DFT results

r2SCAN+rVV10 run on bare Si(100) in the p(2×2) buckled-dimer reconstruction, surface Si atom (bonded to 3 Si, and to O of the adsorbate; 0.4 Å below the adsorbate-free surface's top heavy atom) beside intact adsorbed acetone, at a coverage of 0.85/nm² finished: lower end of the Si–Si bond-length range = 2.34 Å, upper end of the Si–Si bond-length range = 2.36 Å, substrate–adsorbate bond distance d(Si–O) = 1.69 Å